At the r²SCAN+rVV10//rev-vdW-DF2 level, CHOH adsorbed on the Ir(211) surface with 1.6 preadsorbed acetylacetonate ligands per nm² (1.82 nm² cell, acac: acetylacetonate) (remark: the same calculation in rev-vdW-DF2 missed its lab check on clean surfaces; the layer has a lower arrangement that the search missed; the search may have missed a lower arrangement of the layer) shows a formation energy (against CH4(g), H2O(g) and H2(g)) of 0.47 eV.
According to rev-vdW-DF2, atomic O adsorbed on Ru(0001) precovered with 1.3 cod per nm² (1.59 nm² cell, cod: 1,5-cyclooctadiene) (remark: this method missed its lab check on clean surfaces) has a formation energy (against H2O(g) and H2(g)) of -0.59 eV.